Relaxed structures from a DFT study of these cases:
- a Si vacancy with added 3 H near the interface of Si3N4 on Si(001)
- a Si vacancy near the interface of Si3N4 on Si(001)

They can include metastable forms and reference structures, such as a clean host or a free molecule. Learned potentials proposed many of the starting structures, and made any amorphous part.

A periodic cell (H21N72Si162, charge +3), relaxed in r2SCAN:
255
Lattice="11.5491 0 0 0 11.5491 0 0.5542 0.4135 28.1478" pbc="T T T"
N 6.826 3.534 0.03
N 11.378 5.054 0.096
Si 6.562 8.957 0.05
N 6.549 10.645 0.13
H 0.046 6.03 0.264
N 4.011 3.986 0.441
N 4.14 0.232 0.554
Si 9.713 0.448 0.802
Si 9.746 8.458 0.928
Si 9.911 4.548 0.988
Si 2.459 3.497 1.138
Si 5.606 3.812 1.213
Si 2.533 11.537 1.227
Si 2.808 7.724 1.346
Si 5.622 11.419 1.41
Si 5.21 7.831 1.557
Si 9.959 2.353 2.242
Si 2.11 5.667 2.374
Si 9.763 6.378 2.395
Si 5.873 5.801 2.532
Si 9.643 10.171 2.485
Si 5.969 1.921 2.582
Si 2.155 9.641 2.582
Si 2.26 1.822 2.7
Si 5.708 9.676 2.939
Si 8.021 2.131 3.741
Si 0.168 6.016 3.738
Si 0.198 2.115 3.812
Si 7.869 6.019 3.799
Si 0.095 9.845 3.792
Si 3.957 5.746 3.915
Si 7.826 9.809 3.959
Si 4.133 1.905 4.069
Si 3.832 9.706 4.235
Si 0.159 0.187 5.224
Si 7.892 0.231 5.245
Si 7.926 4.039 5.153
Si 0.169 4.064 5.16
Si 0.152 7.886 5.185
Si 4.038 3.898 5.331
Si 3.94 7.668 5.349
Si 7.841 7.85 5.277
Si 3.996 0.091 5.51
Si 9.803 0.122 6.634
Si 2.062 3.968 6.608
Si 6.014 3.975 6.598
Si 9.818 3.979 6.578
Si 5.921 7.781 6.644
Si 9.793 7.797 6.603
Si 2.011 0.146 6.718
Si 6.005 0.132 6.703
Si 2.014 7.787 6.653
Si 2.046 2.086 8.034
Si 5.965 2.087 8.015
Si 9.802 2.063 7.996
Si 2.051 5.87 8.008
Si 5.959 5.868 8.017
Si 9.798 5.875 7.997
Si 2.064 9.712 8.01
Si 5.955 9.707 8.007
Si 9.793 9.712 7.997
Si 7.873 2.048 9.38
Si 4.012 2.063 9.357
Si 11.707 2.055 9.411
Si 7.881 5.833 9.391
Si 11.711 5.834 9.391
Si 3.999 5.859 9.35
Si 4.012 9.7 9.351
Si 7.863 9.671 9.38
Si 11.716 9.672 9.386
Si 4.018 7.77 10.744
Si 4.017 11.641 10.671
Si 7.817 11.636 10.69
Si 11.744 11.626 10.698
Si 7.877 3.934 10.814
Si 3.995 3.969 10.759
Si 11.734 3.963 10.814
Si 7.839 7.749 10.77
Si 11.736 7.744 10.78
Si 9.78 11.648 11.96
Si 5.901 3.904 12.144
Si 9.79 7.707 12.1
Si 2.134 11.625 12.063
Si 5.89 11.577 12.088
Si 2.119 3.95 12.2
Si 9.829 3.954 12.177
Si 2.123 7.7 12.163
Si 5.91 7.686 12.162
Si 9.727 9.747 13.292
Si 9.823 1.941 13.396
Si 5.815 1.937 13.455
Si 2.138 1.96 13.48
Si 5.916 9.633 13.478
Si 2.162 9.71 13.451
Si 5.899 5.766 13.605
Si 9.807 5.878 13.594
Si 2.182 5.839 13.68
Si 11.658 9.72 14.522
Si 7.837 1.928 14.595
Si 7.905 9.65 14.741
Si 11.753 1.951 14.775
Si 7.844 5.76 14.947
Si 4.034 9.551 14.938
Si 3.952 1.88 14.984
Si 11.755 5.995 14.972
Si 4.092 5.664 15.197
Si 7.853 11.634 15.982
Si 7.818 3.679 16.104
Si 11.627 3.897 16.053
Si 7.982 7.774 16.168
Si 11.737 8.131 16.189
Si 3.965 11.445 16.33
Si 4.374 7.674 16.49
H 2.392 8.711 16.509
Si 3.958 3.603 16.641
Si 11.816 0.793 16.853
N 1.584 8.93 17.123
Si 9.746 3.215 17.328
H 9.627 9.764 17.348
Si 1.847 10.766 17.347
Si 9.819 8.267 17.445
Si 9.568 0.708 17.457
Si 6.059 11.571 17.495
Si 6.293 8.39 17.617
Si 6.152 3.136 17.684
Si 1.673 3.401 17.673
H 0.975 6.812 17.843
N 3.623 7.507 18.104
N 0.997 1.798 18.254
N 6.227 10.023 18.301
N 6.293 1.469 18.498
Si 1.977 7.661 18.581
N 9.786 4.113 18.875
N 6.651 4.275 18.95
N 1.317 4.594 18.908
N 6.165 7.31 18.975
H 6.92 10.053 19.061
N 4.093 5.15 19.379
Si 4.592 6.812 19.381
H 6.988 6.973 19.455
H 3.319 9.491 19.501
Si 9.887 11.128 19.506
Si 1.262 10.385 19.574
Si 8.22 4.092 19.689
Si 11.317 4.394 19.744
Si 9.848 8.675 19.735
N 11.199 9.85 19.658
Si 0.51 1.546 19.92
N 2.43 9.146 19.863
Si 2.464 5.194 20.072
Si 6.445 1.701 20.239
Si 5.371 4.304 20.18
N 1.829 6.819 20.157
N 8.758 10.033 20.18
N 10.546 0.857 20.394
H 9.865 1.587 20.625
N 7.856 2.629 20.631
N 11.95 3.029 20.62
N 5.117 2.722 20.692
H 4.136 10.738 20.831
N 1.427 11.668 20.873
N 9.198 7.745 21.033
N 8.38 5.068 21.116
N 4.237 7.266 21.095
H 6.068 8.711 21.085
Si 2.678 7.94 21.172
N 10.99 5.203 21.273
H 0.584 11.427 21.414
N 6.037 0.618 21.544
N 2.912 4.669 21.701
N 5.713 5.127 21.665
H 6.535 5.717 21.706
Si 9.576 6.177 21.729
Si 8.3 9.21 21.663
N 6.581 9.269 21.765
N 3.997 10.591 21.832
Si 8.288 3.609 22.019
Si 11.225 3.594 22.038
Si 4.924 1.868 22.174
Si 4.243 5.832 22.169
N 3.178 1.751 22.284
Si 5.72 10.647 22.333
Si 2.717 11.665 22.291
N 9.789 2.844 22.402
H 11.422 8.894 22.478
Si 2.481 3.299 22.731
N 2.27 8.306 22.747
H 10.88 0.377 22.852
N 11.21 8.01 22.927
N 0.821 3.126 23.171
N 8.929 9.556 23.265
N 9.292 6.414 23.459
N 7.964 3.826 23.724
Si 1.089 7.525 23.699
N 5.434 2.075 23.827
Si 9.787 8.09 23.846
N 2.103 10.979 23.753
N 10.872 11.575 23.809
N 8.228 0.988 23.872
Si 9.105 2.462 23.931
N 4.186 6.089 23.877
N 1.366 5.903 23.989
N 6.06 10.88 24.022
Si 2.641 9.338 24.118
H 4.391 7.964 24.155
Si 9.211 11.11 24.204
N 3.107 3.654 24.266
Si 6.594 0.935 24.473
Si 8.365 5.337 24.512
H 0.582 5.442 24.452
N 4.269 8.918 24.498
Si 2.805 5.314 24.711
Si 12.001 2.841 24.808
Si 0.789 11.633 24.762
N 7.029 6.339 24.88
Si 4.438 2.873 25.041
Si 5.459 5.73 24.991
N 10.303 2.572 25.064
N 1.398 8.525 25.096
Si 5.515 9.797 25.258
N 1.296 1.571 25.505
N 10.116 8.431 25.535
N 5.2 4.223 25.753
N 11.95 4.195 25.848
N 8.81 10.862 25.871
N 9.089 4.894 26.034
N 11.929 10.746 26.104
N 6.571 1.042 26.208
Si 11.701 9.065 26.174
N 3.912 1.795 26.288
Si 10.327 3.778 26.251
N 6.972 8.866 26.273
Si 6.755 7.11 26.446
Si 8.824 9.243 26.353
N 2.787 5.41 26.452
N 5.157 6.6 26.542
N 4.699 10.612 26.48
Si 2.296 1.772 26.934
Si 5.01 0.669 26.979
H 3.98 10.086 26.96
Si 7.994 0.409 27.053
Si 1.402 4.639 27.14
Si 4.416 5.133 27.052
H 10.345 3.281 27.628
Si 8.552 5.088 27.7
N 7.761 6.591 27.694
Si 12.004 11.085 27.796
N 9.037 1.347 27.913
N 2.039 3.238 27.914
N 11.624 9.247 27.956
N 2.028 11.926 27.974
H 7.726 2.982 28.131
H 8.353 7.313 28.094
H 2.977 8.301 28.061
N 8.848 9.004 28.055

A periodic cell (H21N72Si162, charge +3), relaxed in r2SCAN:
255
Lattice="11.5491 0 0 0 11.5491 0 0.5542 0.4135 28.1478" pbc="T T T"
N 6.823 3.542 0.026
Si 6.56 8.964 0.049
N 11.375 5.066 0.102
N 6.546 10.651 0.133
H 0.035 6.044 0.266
N 4.008 3.994 0.436
N 4.136 0.25 0.554
Si 9.711 0.447 0.809
Si 9.751 8.46 0.92
Si 9.906 4.553 0.989
Si 2.457 3.507 1.137
Si 5.602 3.818 1.21
Si 2.529 11.546 1.224
Si 2.807 7.73 1.344
Si 5.617 11.426 1.41
Si 5.209 7.837 1.557
Si 9.957 2.356 2.245
Si 2.11 5.674 2.377
Si 9.759 6.381 2.398
Si 5.87 5.806 2.533
Si 9.643 10.166 2.488
Si 5.967 1.927 2.581
Si 2.155 9.647 2.581
Si 2.258 1.83 2.7
Si 5.705 9.681 2.939
Si 8.018 2.132 3.742
Si 0.166 6.016 3.739
Si 0.197 2.117 3.813
Si 7.866 6.019 3.801
Si 0.095 9.845 3.794
Si 3.957 5.746 3.918
Si 7.823 9.806 3.959
Si 4.132 1.907 4.069
Si 3.83 9.707 4.236
Si 0.159 0.187 5.226
Si 7.893 0.229 5.245
Si 7.925 4.039 5.157
Si 0.169 4.065 5.163
Si 0.151 7.885 5.189
Si 4.038 3.898 5.334
Si 7.839 7.849 5.281
Si 3.94 7.667 5.353
Si 3.996 0.092 5.511
Si 9.803 0.118 6.635
Si 2.063 3.964 6.611
Si 6.014 3.97 6.602
Si 9.818 3.977 6.58
Si 5.921 7.775 6.65
Si 9.792 7.793 6.606
Si 2.013 0.143 6.72
Si 6.006 0.127 6.703
Si 2.014 7.783 6.657
Si 2.048 2.083 8.037
Si 5.968 2.079 8.018
Si 9.804 2.06 7.997
Si 2.052 5.865 8.013
Si 5.96 5.861 8.025
Si 9.797 5.87 8.002
Si 2.065 9.709 8.012
Si 5.957 9.702 8.011
Si 9.794 9.708 7.999
Si 7.877 2.038 9.384
Si 11.708 2.046 9.412
Si 4.016 2.053 9.359
Si 7.883 5.823 9.4
Si 11.71 5.826 9.395
Si 3.999 5.851 9.357
Si 4.013 9.691 9.353
Si 7.866 9.664 9.384
Si 11.717 9.665 9.388
Si 4.018 7.763 10.749
Si 4.02 11.632 10.672
Si 7.825 11.627 10.695
Si 11.747 11.618 10.7
Si 7.876 3.92 10.823
Si 4 3.957 10.763
Si 11.737 3.953 10.816
Si 7.843 7.741 10.775
Si 11.737 7.737 10.782
Si 9.789 11.624 11.971
Si 9.793 7.7 12.104
Si 2.137 11.606 12.064
Si 5.897 11.569 12.085
Si 2.122 3.933 12.2
Si 5.9 3.897 12.159
Si 9.834 3.931 12.18
Si 2.122 7.689 12.165
Si 5.912 7.682 12.164
Si 9.758 9.728 13.314
Si 9.839 1.918 13.405
Si 2.141 1.941 13.48
Si 5.81 1.922 13.463
Si 5.91 9.631 13.474
Si 2.153 9.694 13.453
Si 5.894 5.766 13.617
Si 9.81 5.859 13.582
Si 2.191 5.823 13.672
Si 7.843 1.918 14.588
Si 11.678 9.769 14.584
Si 7.908 9.647 14.728
Si 11.771 1.899 14.798
Si 7.852 5.758 14.944
Si 11.758 5.967 14.945
Si 4.025 9.548 14.921
Si 3.942 1.853 14.998
Si 4.086 5.684 15.213
Si 11.64 3.87 16.048
Si 7.836 11.622 15.975
Si 7.816 3.672 16.095
Si 7.973 7.779 16.165
Si 11.792 8.097 16.165
Si 3.932 11.403 16.343
Si 4.372 7.741 16.46
Si 3.952 3.597 16.635
Si 11.876 0.708 16.872
Si 9.749 3.218 17.313
N 1.413 8.8 17.316
Si 1.822 10.544 17.319
Si 9.592 0.709 17.398
Si 9.854 8.208 17.392
H 9.796 9.73 17.401
H 1.403 6.395 17.456
Si 6.038 11.566 17.49
Si 6.298 8.395 17.603
Si 6.144 3.135 17.67
Si 1.673 3.366 17.684
N 3.687 7.606 18.107
N 1.008 1.757 18.261
Si 1.996 7.46 18.287
N 6.25 10.024 18.287
N 6.284 1.47 18.488
N 9.776 4.108 18.865
N 6.642 4.282 18.933
N 1.308 4.55 18.929
N 6.187 7.328 18.98
H 6.93 10.058 19.053
N 4.083 5.179 19.342
H 3.391 9.285 19.333
Si 4.608 6.84 19.371
H 7.011 6.942 19.416
Si 9.812 11.178 19.457
Si 1.44 10.392 19.592
Si 8.208 4.089 19.674
Si 11.303 4.372 19.741
Si 9.794 8.607 19.681
Si 0.512 1.524 19.921
N 11.269 9.824 19.862
Si 2.454 5.241 20.031
N 1.816 6.91 19.979
N 2.699 9.387 20.076
N 8.781 10.007 20.149
Si 6.425 1.713 20.225
Si 5.353 4.322 20.156
N 10.535 0.826 20.394
N 7.843 2.631 20.615
N 11.909 3.004 20.62
H 9.895 1.563 20.706
N 5.1 2.742 20.674
H 11.154 9.96 20.873
N 1.445 11.708 20.895
N 9.168 7.732 21.016
H 6.085 8.822 20.993
N 8.368 5.062 21.105
N 4.202 7.259 21.073
Si 2.665 7.986 21.086
H 3.863 10.248 21.112
N 10.983 5.204 21.263
N 6.043 0.655 21.548
H 0.613 11.493 21.455
N 5.687 5.139 21.648
N 2.872 4.728 21.678
H 6.51 5.727 21.696
Si 9.56 6.166 21.718
Si 8.288 9.21 21.655
N 6.576 9.316 21.736
Si 8.273 3.603 22.006
Si 11.208 3.593 22.035
N 4.017 10.638 22.045
Si 4.923 1.899 22.168
Si 4.221 5.86 22.155
N 3.179 1.806 22.29
Si 5.731 10.696 22.349
Si 2.728 11.725 22.339
N 9.773 2.833 22.392
H 11.437 8.986 22.628
Si 2.467 3.346 22.717
N 2.25 8.321 22.689
H 10.85 0.441 22.872
N 11.202 8.043 22.922
N 0.812 3.152 23.167
N 8.924 9.561 23.248
N 9.292 6.42 23.447
N 7.959 3.84 23.713
Si 1.094 7.549 23.679
N 5.425 2.086 23.829
Si 9.78 8.093 23.846
N 2.058 11.024 23.765
N 10.846 11.587 23.808
N 8.219 1.008 23.879
Si 9.096 2.478 23.93
N 4.179 6.111 23.867
N 1.358 5.928 23.988
N 6.097 10.889 24.039
Si 2.65 9.381 24.052
H 4.371 7.973 24.183
Si 9.187 11.123 24.203
N 3.097 3.686 24.256
Si 6.589 0.953 24.486
Si 8.358 5.348 24.505
H 0.575 5.48 24.465
N 4.251 8.927 24.523
Si 2.798 5.343 24.71
Si 12 2.87 24.806
Si 0.758 11.657 24.773
N 7.025 6.354 24.872
Si 4.424 2.891 25.033
Si 5.452 5.748 24.982
N 10.3 2.599 25.053
N 1.396 8.567 25.056
Si 5.505 9.812 25.257
N 1.276 1.594 25.513
N 10.109 8.442 25.528
N 5.192 4.239 25.743
N 11.944 4.221 25.849
N 8.796 10.869 25.868
N 9.08 4.908 26.029
N 11.899 10.765 26.109
N 6.568 1.071 26.219
Si 10.322 3.797 26.247
Si 11.706 9.079 26.157
N 3.9 1.815 26.285
N 6.969 8.874 26.277
Si 6.751 7.121 26.444
Si 8.819 9.252 26.353
N 2.782 5.428 26.452
N 5.154 6.612 26.537
N 4.702 10.637 26.48
Si 2.285 1.787 26.935
H 3.955 10.123 26.93
Si 5.004 0.693 26.979
Si 4.413 5.145 27.047
Si 7.988 0.419 27.056
Si 1.398 4.656 27.143
H 10.333 3.289 27.62
Si 8.545 5.097 27.698
N 7.754 6.599 27.694
Si 11.999 11.089 27.801
N 9.041 1.347 27.915
N 2.032 3.253 27.915
N 11.63 9.245 27.947
N 2.022 11.936 27.972
H 7.721 2.989 28.126
H 8.347 7.321 28.093
H 2.977 8.303 28.059
N 8.849 9.011 28.054

A periodic cell (H21N72Si162, charge +2, net moment 1 μB), relaxed in r2SCAN:
255
Lattice="11.5491 0 0 0 11.5491 0 0.5542 0.4135 28.1478" pbc="T T T"
N 6.831 3.542 0.03
Si 6.56 8.962 0.038
N 11.382 5.053 0.108
N 6.554 10.65 0.134
H 0.04 6.033 0.266
N 4.01 3.977 0.446
N 4.138 0.235 0.559
Si 9.713 0.445 0.802
Si 9.742 8.462 0.919
Si 9.906 4.549 0.983
Si 2.457 3.49 1.138
Si 5.607 3.811 1.211
Si 2.529 11.537 1.224
Si 2.805 7.722 1.342
Si 5.622 11.418 1.409
Si 5.209 7.832 1.549
Si 9.95 2.349 2.251
Si 2.107 5.666 2.376
Si 9.756 6.377 2.401
Si 5.867 5.801 2.53
Si 9.638 10.16 2.495
Si 5.966 1.918 2.583
Si 2.149 9.637 2.581
Si 2.252 1.817 2.703
Si 5.701 9.671 2.937
Si 8.012 2.127 3.748
Si 0.162 6.009 3.736
Si 0.191 2.11 3.814
Si 7.861 6.013 3.799
Si 0.089 9.841 3.794
Si 3.952 5.739 3.915
Si 7.814 9.809 3.961
Si 4.125 1.898 4.066
Si 3.823 9.707 4.232
Si 0.151 0.18 5.231
Si 7.914 4.033 5.159
Si 0.159 4.057 5.165
Si 0.144 7.88 5.189
Si 7.884 0.225 5.253
Si 4.025 3.886 5.328
Si 3.935 7.664 5.344
Si 7.835 7.846 5.276
Si 3.989 0.084 5.514
Si 9.794 0.116 6.641
Si 2.052 3.963 6.608
Si 5.996 3.966 6.594
Si 9.806 3.976 6.581
Si 5.912 7.78 6.636
Si 9.784 7.793 6.604
Si 2.003 0.14 6.723
Si 5.996 0.125 6.712
Si 2.007 7.786 6.65
Si 2.032 2.079 8.037
Si 5.952 2.079 8.021
Si 9.79 2.057 8
Si 2.043 5.864 8.003
Si 5.94 5.859 7.997
Si 9.786 5.87 7.997
Si 2.058 9.704 8.016
Si 5.95 9.695 8.013
Si 9.786 9.704 8.004
Si 3.992 5.869 9.342
Si 7.862 2.041 9.387
Si 3.997 2.058 9.361
Si 11.694 2.051 9.416
Si 7.848 5.836 9.367
Si 11.702 5.842 9.387
Si 4.005 9.687 9.357
Si 7.855 9.655 9.388
Si 11.707 9.659 9.395
Si 3.99 3.977 10.743
Si 4 11.629 10.672
Si 7.804 11.622 10.693
Si 11.728 11.616 10.699
Si 7.857 3.948 10.791
Si 11.727 3.966 10.801
Si 7.833 7.718 10.769
Si 11.724 7.73 10.791
Si 4 7.757 10.755
Si 9.763 11.619 11.966
Si 5.888 3.911 12.132
Si 9.806 3.99 12.145
Si 9.767 7.689 12.109
Si 2.117 11.602 12.068
Si 5.871 11.573 12.089
Si 2.119 3.97 12.182
Si 2.112 7.72 12.188
Si 5.899 7.687 12.164
Si 9.801 1.972 13.319
Si 9.697 9.694 13.284
Si 5.805 1.947 13.445
Si 2.144 1.971 13.427
Si 5.873 9.633 13.486
Si 2.087 9.696 13.475
Si 5.914 5.766 13.602
Si 9.837 5.86 13.629
Si 2.181 5.833 13.685
Si 7.837 1.936 14.567
Si 11.569 9.761 14.621
Si 11.731 1.973 14.661
Si 7.867 9.658 14.733
Si 3.978 9.567 14.944
Si 3.938 1.893 14.971
Si 7.856 5.754 14.953
Si 11.796 5.924 15.057
Si 4.107 5.693 15.181
Si 11.52 11.645 16.027
Si 7.806 11.653 15.97
Si 7.878 3.663 16.103
Si 11.729 3.773 16.13
Si 7.945 7.777 16.161
Si 11.752 8.086 16.231
Si 3.905 11.468 16.336
Si 4.315 7.69 16.516
H 2.396 8.769 16.525
Si 4.017 3.645 16.607
N 1.573 8.967 17.119
Si 9.633 0.658 17.342
Si 9.811 3.153 17.326
H 9.579 9.748 17.301
Si 1.732 10.817 17.318
Si 9.795 8.259 17.429
Si 6.02 11.591 17.486
Si 6.253 8.404 17.608
Si 6.19 3.148 17.675
Si 1.84 3.422 17.76
H 0.76 7.056 18.116
N 3.549 7.458 18.098
N 6.252 10.043 18.263
H 2.442 1.228 18.459
N 6.291 1.482 18.498
N 1.707 1.889 18.684
Si 1.955 7.766 18.714
N 9.811 4.076 18.873
N 6.671 4.285 18.945
N 1.323 4.642 18.903
N 6.123 7.329 18.964
H 6.952 10.081 19.014
N 4.107 5.15 19.401
Si 4.549 6.836 19.389
H 6.945 7.004 19.454
Si 9.945 11.164 19.452
N 11.183 9.883 19.614
Si 1.281 10.343 19.582
Si 8.241 4.093 19.673
Si 11.339 4.415 19.741
Si 9.839 8.721 19.708
N 2.329 9.113 19.905
Si 0.709 1.554 20.065
Si 2.481 5.191 20.1
Si 6.448 1.712 20.238
Si 5.393 4.324 20.186
N 1.875 6.778 20.234
N 8.775 10.108 20.171
N 10.653 0.924 20.266
H 9.989 1.679 20.435
N 7.864 2.637 20.627
N 0.411 3.071 20.648
N 5.13 2.742 20.701
H 3.961 10.334 20.899
N 9.2 7.791 21.021
N 1.444 11.627 20.956
N 8.388 5.084 21.094
N 4.253 7.289 21.121
H 6.075 8.703 21.1
Si 2.673 7.982 21.17
N 10.983 5.236 21.268
N 6.036 0.632 21.547
H 0.6 11.345 21.469
Si 8.312 9.261 21.637
N 2.94 4.648 21.724
N 5.736 5.14 21.68
H 6.528 5.769 21.693
Si 9.57 6.211 21.705
N 6.595 9.29 21.751
N 4 10.55 21.898
Si 8.288 3.631 22.005
Si 11.219 3.635 22.047
Si 4.924 1.879 22.169
Si 4.252 5.848 22.167
N 3.182 1.739 22.298
Si 5.718 10.656 22.312
Si 2.735 11.641 22.318
N 9.788 2.868 22.404
H 11.44 8.877 22.434
Si 2.485 3.296 22.741
N 2.297 8.303 22.781
H 10.886 0.435 22.868
N 11.221 8.02 22.928
N 0.817 3.141 23.18
N 8.938 9.586 23.255
N 9.276 6.443 23.441
N 7.959 3.85 23.717
Si 1.1 7.534 23.701
N 5.433 2.084 23.83
Si 9.788 8.114 23.826
N 2.117 10.985 23.798
N 10.877 11.6 23.812
N 8.227 1.005 23.876
Si 9.098 2.485 23.923
N 4.188 6.083 23.886
N 1.363 5.908 24.003
N 6.057 10.887 24.017
Si 2.653 9.336 24.131
H 4.401 7.966 24.171
Si 9.214 11.129 24.196
N 3.096 3.648 24.288
Si 6.59 0.941 24.465
Si 8.361 5.362 24.494
H 0.577 5.454 24.465
N 4.269 8.902 24.554
Si 2.804 5.315 24.711
Si 11.994 2.848 24.811
Si 0.792 11.638 24.77
N 7.022 6.351 24.885
Si 4.437 2.876 25.044
Si 5.458 5.729 24.994
N 10.292 2.586 25.065
N 1.396 8.526 25.113
Si 5.517 9.809 25.255
N 1.283 1.579 25.52
N 10.111 8.439 25.526
N 5.205 4.221 25.762
N 11.943 4.197 25.862
N 8.809 10.872 25.867
N 9.086 4.919 26.026
N 11.91 10.752 26.109
N 6.571 1.048 26.208
Si 10.315 3.794 26.244
Si 11.697 9.067 26.168
N 3.91 1.798 26.296
N 6.975 8.874 26.278
Si 8.824 9.252 26.343
Si 6.751 7.116 26.448
N 2.787 5.409 26.459
N 4.714 10.618 26.492
N 5.159 6.596 26.557
Si 2.293 1.776 26.933
H 3.978 10.095 26.947
Si 7.993 0.413 27.045
Si 5.011 0.676 26.979
Si 1.403 4.641 27.144
Si 4.416 5.129 27.054
H 10.302 3.298 27.625
Si 8.549 5.102 27.691
N 7.755 6.602 27.702
Si 12.001 11.083 27.796
N 9.036 1.344 27.92
N 2.035 3.238 27.921
N 8.85 9.012 28.049
N 11.624 9.246 27.959
N 2.023 11.927 27.976
H 7.727 2.99 28.12
H 8.358 7.323 28.087
H 2.971 8.296 28.058
